First-principles data

We ran HSE06-D3(BJ)//r2SCAN+rVV10 with a ωB97M-V cluster correction on the reaction N-SiH2I* + H → N-SiH2* + HI (ligand's removal by a hydrogen atom; following N-H* + SiH2I2 → N-SiH2I* + HI; the grafted Si is bonded to one NH of the surface) on β-Si3N4(0001) surface with 6.0 NH2/nm² and 6.0 NH/nm² (1.50 nm² surface cell) (remark: not checked against measurements) and found that its ΔE from infinitely separated reactants to infinitely separated products is 0.42 eV, its net energy change for adsorption plus surface reaction, starting from separated reactants and excluding product desorption is 0.08 eV and its E_des of the gas-phase product is 0.34 eV. When the reaction HfCp(NMe2)3 → C11H22HfN3* + H* (by C-H scission; HfCp(NMe2)3 = (cyclopentadienyl)tris(dimethylamido)hafnium) at a full inhibitor layer of benzenethiol (bound by PhSH → C6H5* + S* + ½ H2; 2.0 per nm²) on clean (110) facet of W (1.48 nm² surface unit cell) is calculated with r2SCAN+rVV10 (remark: not checked against measurements; a product has no bond to the surface, and might desorb), the adsorbed-product state energy with respect to the isolated reactants is -0.66 eV.